Calculated properties

formula & space group & system & functional & result \\
\hline
Mg4 S1 Se2 Te1 & I-42m & - & HSE06 & computed band-gap energy 3.37 eV \\
Be2 Ge2 P1 Sb3 & C2 & - & r2SCAN & r2SCAN Boltzmann-transport lattice thermal conductivity κl along the best-conducting direction at 300 K 29.99 W/(m·K) \\
YPt3Ge & P4mm & - & the Boltzmann equation for a metal (on r²SCAN's electron-phonon coupling, with PBEsol's spin-orbit correction) & electron MFP at 300 K (r²SCAN, incl. SOC correction if any) 7.4 nm; phonon-limited electrical resistivity at 300 K 22.13 micro-ohm cm; electrical resistivity of a square nanowire 8 nm wide at 300 K (r2SCAN, with any SOC correction) 25.6 micro-ohm cm; Drude momentum relaxation time of electrons at 300 K in r2SCAN, with any spin-orbit coupling correction included 11.0 fs; r2SCAN electrical resistivity anisotropy ratio (max/min, including any SOC correction) 1.75; minimum over directions of the phonon-limited resistivity ρ at 300 K (r2SCAN, with SOC correction if any) 15.79 micro-ohm cm \\
Ag1 Ge1 In1 Se4 & I-4 & temperature: 300, mass of: Ag, mass: 300.0 & Boltzmann equation in r²SCAN, with Ag's mass set to 300 & coherence fraction κC/(κP + κC) at 300 K from r2SCAN BTE calculations with one element's mass modified 4.50 %; relative weight of four-phonon processes in the scattering of heat-conducting phonons at 300 K after changing the mass of one atomic species (r2SCAN Boltzmann transport) 16.4 %; phonon mean free path at 50% cumulative lattice thermal conductivity at 300 K (BTE, r2SCAN, one element's mass changed) 72.0 nm; κL along a at 300 K (BTE, r2SCAN, one element's mass modified) 1.27 W/(m·K); r2SCAN lattice thermal conductivity κ_lat in the b direction at 300 K from the Boltzmann transport equation with one element's mass altered 1.27 W/(m·K); phonon thermal conductivity in the c direction at 300 K from the BTE with r2SCAN force constants and one element assigned a different mass 1.21 W/(m·K) \\